Calculated properties

r²SCAN predicts that cubic Zn3Ta3N (111) in Fd-3m has a γ_surf of 2.19 J m⁻².